{"formula": "YCaS₂", "sg": "P6₃/mmc", "case": "(112̄0) facet, film thickness 5.8 Å", "xc": "PBEsol", "workfunction [eV]": 2.6}
{"formula": "Ag₂Se", "sg": "Pnma", "case": "(010) facet, film thickness 7.2 Å", "xc": "PBEsol", "workfunction [eV]": 4.9}
{"formula": "Pt₂HfSi₂", "sg": "I4/mmm", "case": "(100) facet, film thickness 5.9 Å", "xc": "r²SCAN", "workfunction [eV]": 4.8}
{"formula": "IrZrP", "sg": "P6̄2m", "case": "(101̄0) facet, film thickness 11.0 Å", "xc": "rev-vdW-DF2", "workfunction [eV]": 3.5}